Simulation summary

Within PBEsol, NaSbTe2 (space group #160) is found to have a mean atomic volume of 31.4 Å^3/atom.
Within optB86b-vdW, Fe6SiN2 (space group P-31m) (at 15 GPa) is found to have a near-Fermi-level density of states (DOS, window half-width ≈ 0.2 eV) of 1.021 states/eV per atom, a spin polarization around the Fermi energy of -35.53 % and a maximum atom-resolved spin moment of 1.244 Bohr magnetons.